DFT results

We ran rev-vdW-DF2 on C$_{2}$H$_{4}$ on CH/Ir(111) at a precoverage of 7.8 CH/nm² (1.03 nm² cell) and found that its shortest interfacial C–Ir bond, adsorbate C to surface Ir is 2.14 Å, its C–H bond length in the adsorbate is 1.10 Å and its r(C–C) within the adsorbate is 1.50 Å.

When Ir(CH2CHCH2)3 adsorbed on Al/Ir-terminated IrAl(110) is calculated with rev-vdW-DF2, the shortest interfacial C–Ir bond, adsorbate C to surface Ir is 2.16 Å, the max. Ir-C bond length (adsorbate) is 2.44 Å, the longest intra-adsorbate C-C bond length is 1.48 Å, the Ir–H bond length in the adsorbate is 1.97 Å and the C–H bond length in the adsorbate is 1.20 Å.